Q: What does vdW-DF-C09 give for Sc on the Ti site (Sc_Ti) (site 2 of 2) in orthorhombic BaTiO3 in C2221 (on 1 of 6 sublattice sites) (remark: doubtful)?
A: The cell spin magnetic moment is 0.000 Bohr magnetons and the largest local spin magnetic moment μ_spin is 0.000 Bohr magnetons.

Q: What does HSE06 give for a neutral Ni-on-Ge antisite defect (Ni_Ge) in hexagonal Ni3Ge in P63/mmc (calculated in a cell of 24 atoms) (remark: doubtful)?
A: The cell spin magnetic moment is 10.28 Bohr magnetons.

Task: estimate the PBEsol result for S on the Cl site (S_Cl) in cubic K2MnCl6 in Fm-3m (on 1 of 24 sublattice sites).
Answer: cell spin magnetic moment 11 Bohr magnetons and largest local spin magnetic moment μ_spin 2.667 Bohr magnetons

Task: estimate the MS-PBEl result for As substituting for Al in MnFe2Al in I4/mmm (1 in 8) (remark: doubtful: the moment doesn't fit the electron count, so bands are partly filled on this k-mesh).
Answer: cell spin magnetic moment 1.054 Bohr magnetons and largest local spin magnetic moment μ_spin 2.603 Bohr magnetons

Q: What does r2SCAN+D3(BJ)-ATM give for I substituting for S (site 2 of 2) in 3R-MoS2 in R3m (1 in 32)?
A: The cell spin magnetic moment is 1 Bohr magnetons and the largest local spin magnetic moment μ_spin is 0.225 Bohr magnetons.

Task: estimate the TASK result for a neutral Al-on-P antisite defect (Al_P) in monoclinic ordered AlP0.25As0.75 in Pm (calculated in a cell of 32 atoms).
Answer: cell spin magnetic moment 1.986 Bohr magnetons and largest local spin magnetic moment μ_spin 0.209 Bohr magnetons

Q: What does r2SCAN give for a neutral Mg vacancy (site 3 of 3) in Mg3Hg2ZnTe6 in P3m1 (36-atom cell) (remark: doubtful: the moment doesn't fit the electron count, so bands are partly filled on this k-mesh)?
A: The cell spin magnetic moment is 1.585 Bohr magnetons and the largest local spin magnetic moment μ_spin is 0.219 Bohr magnetons.

Q: What does PBEsol give for Sb on the Se site (Sb_Se) in monoclinic Rb2Cd2OSe2 in C2/m (on 1 of 8 sublattice sites) (remark: doubtful)?
A: The cell spin magnetic moment is 0.333 Bohr magnetons and the largest local spin magnetic moment μ_spin is 0.093 Bohr magnetons.

Q: What does HSE06 give for a neutral Ni monovacancy (V_Ni) (site 2 of 4) in monoclinic Ni3Fe in Cm (calculated in a cell of 32 atoms)?
A: The cell spin magnetic moment is 44.33 Bohr magnetons and the largest local spin magnetic moment μ_spin is 3.396 Bohr magnetons.

Q: What does SCAN+rVV10 give for Se on the N site (Se_N) in hexagonal CuCNS in P63mc (on 1 of 8 sublattice sites)?
A: The cell spin magnetic moment is 1 Bohr magnetons and the largest local spin magnetic moment μ_spin is 0.416 Bohr magnetons.

Task: estimate the r2SCAN result for Sb substituting for S in Mg5SSe4 in Immm (1 in 7).
Answer: cell spin magnetic moment 1 Bohr magnetons and largest local spin magnetic moment μ_spin 0.359 Bohr magnetons

Task: estimate the PBEsol result for Mn on the Hf site (Mn_Hf) in tetragonal SrHfO3 in I4/mcm (on 1 of 6 sublattice sites).
Answer: cell spin magnetic moment 3 Bohr magnetons and largest local spin magnetic moment μ_spin 2.504 Bohr magnetons

Task: estimate the PBEsol result for trigonal Co3CuAu5In6 in P31m (middle pair) (remark: doubtful).
Answer: cell spin magnetic moment 5.123 Bohr magnetons

Task: estimate the LDA result for a neutral Rb vacancy (site 1 of 2) in CsRb2YI6 in R3 (30-atom cell).
Answer: cell spin magnetic moment 0.929 Bohr magnetons and largest local spin magnetic moment μ_spin 0.067 Bohr magnetons

Q: What does optB86b-vdW give for Rh on the Ge site (Rh_Ge) in pyrite-type GeN2 (on 1 of 16 sublattice sites) (remark: doubtful: the moment doesn't fit the electron count, so bands are partly filled on this k-mesh)?
A: The cell spin magnetic moment is 0.588 Bohr magnetons and the largest local spin magnetic moment μ_spin is 0.197 Bohr magnetons.

Task: estimate the r2SCAN result for Mn on the Cd site (Mn_Cd) in orthorhombic Cd2GeAs4 in Pnma (on 1 of 8 sublattice sites).
Answer: cell spin magnetic moment 5 Bohr magnetons and largest local spin magnetic moment μ_spin 4.388 Bohr magnetons

Q: What does DD-r2SCANH give for Cr substituting for S in GaS in R-3m (25% Cr) (remark: doubtful)?
A: The cell spin magnetic moment is 0.080 Bohr magnetons and the largest local spin magnetic moment μ_spin is 0.335 Bohr magnetons.

Q: What does r2SCAN give for a neutral Zn monovacancy (V_Zn) in monoclinic Ba2ZnO2Cl2 in C2/m (calculated in a cell of 28 atoms)?
A: The cell spin magnetic moment is 2 Bohr magnetons and the largest local spin magnetic moment μ_spin is 0.912 Bohr magnetons.

Q: What does TM give for P on the Se site (P_Se) in monoclinic GeSe2 in C2/m (on 1 of 24 sublattice sites)?
A: The cell spin magnetic moment is 1 Bohr magnetons and the largest local spin magnetic moment μ_spin is 0.331 Bohr magnetons.

Q: What does r2SCAN+rVV10 give for Mo on the Cd site (Mo_Cd) in greenockite (CdS) (on 1 of 18 sublattice sites) (remark: doubtful)?
A: The cell spin magnetic moment is 0.250 Bohr magnetons and the largest local spin magnetic moment μ_spin is 0.187 Bohr magnetons.

Q: What does r2SCAN+rVV10 give for Sb on the Si site (Sb_Si) in tetragonal ZnIn6SiN8 in P-42m (on 1 of 4 sublattice sites) (remark: doubtful)?
A: The cell spin magnetic moment is 0.500 Bohr magnetons and the largest local spin magnetic moment μ_spin is 0.025 Bohr magnetons.

Task: estimate the HSE06 result for Si substituting for Se (site 1 of 3) in Ag3PSe4 in Pmn21 (12.5% Si) (remark: doubtful).
Answer: cell spin magnetic moment 0.497 Bohr magnetons and largest local spin magnetic moment μ_spin 0.094 Bohr magnetons

Task: estimate the PBEsol result for a neutral Na-on-Pd antisite defect (Na_Pd) in cubic NaLuPd6O8 in Pm-3 (calculated in a cell of 32 atoms) (remark: doubtful).
Answer: cell spin magnetic moment 0.257 Bohr magnetons and largest local spin magnetic moment μ_spin 0.029 Bohr magnetons

Task: estimate the MS-PBEl result for a neutral Pb-on-I antisite defect (Pb_I) (site 1 of 3) in triclinic Pb4AsI5 in P-1 (calculated in a cell of 30 atoms) (remark: doubtful: the moment doesn't fit the electron count, so bands are partly filled on this k-mesh).
Answer: cell spin magnetic moment 0.500 Bohr magnetons and largest local spin magnetic moment μ_spin 0.139 Bohr magnetons

Task: estimate the optPBE-vdW result for Hg on the Sb site (Hg_Sb) in trigonal Cs3Sb2Cl9 in P-3m1 (on 1 of 4 sublattice sites) (remark: doubtful).
Answer: cell spin magnetic moment 0.333 Bohr magnetons and largest local spin magnetic moment μ_spin 0.058 Bohr magnetons

Task: estimate the PBEsol result for Cd on the Cu site (Cd_Cu) in tetragonal Ba3Sc2Cu2O5S2 in I4/mmm (on 1 of 4 sublattice sites) (remark: doubtful: the moment doesn't fit the electron count, so bands are partly filled on this k-mesh).
Answer: cell spin magnetic moment 0.749 Bohr magnetons and largest local spin magnetic moment μ_spin 0.138 Bohr magnetons

Q: What does PBEsol give for Br on the O site (Br_O) in rutile TiO2 in P42/mnm (on 1 of 32 sublattice sites) (remark: doubtful: the moment doesn't fit the electron count, so bands are partly filled on this k-mesh)?
A: The cell spin magnetic moment is 0.711 Bohr magnetons and the largest local spin magnetic moment μ_spin is 0.096 Bohr magnetons.

Task: estimate the HLE17 result for Bi on the Ca site (Bi_Ca) in okayamalite (Ca2B2SiO7) (on 1 of 8 sublattice sites).
Answer: cell spin magnetic moment 1.006 Bohr magnetons and largest local spin magnetic moment μ_spin 0.469 Bohr magnetons

Task: estimate the PBEsol result for Re on the vanadium site (Re_V) in cubic HfV2O7 in Pa-3 (on 1 of 8 sublattice sites) (remark: doubtful: the moment doesn't fit the electron count, so bands are partly filled on this k-mesh).
Answer: cell spin magnetic moment 1.812 Bohr magnetons and largest local spin magnetic moment μ_spin 0.453 Bohr magnetons

Task: estimate the r2SCAN result for a neutral native Fe interstitial (Fe_i) in tetragonal Zr2FePtSb2 in I-42d (calculated in a cell of 24 atoms) (remark: doubtful).
Answer: cell spin magnetic moment 2 Bohr magnetons and largest local spin magnetic moment μ_spin 2.061 Bohr magnetons

Task: estimate the PBEsol result for MnCd7As16 in C2 (far pair).
Answer: cell spin magnetic moment 9.989 Bohr magnetons, largest local spin magnetic moment μ_spin 4.212 Bohr magnetons and pair interaction energy E_int (negative values indicate attraction) 0.027 eV

Q: What does r2SCAN give for a neutral Sn monovacancy (v_Sn) (next to 4 S and 2 Se) in monoclinic VSn3S6Se2 in Cm (calculated in a cell of 24 atoms)?
A: The cell spin magnetic moment is 0.000 Bohr magnetons and the largest local spin magnetic moment μ_spin is 0.000 Bohr magnetons.